DFT results

MAX-phase Nb2GaC by PBEsol+DMFT → largest lasting moment of a d shell in the paramagnet 0.032 μB, largest instantaneous moment of a d shell 1.695 μB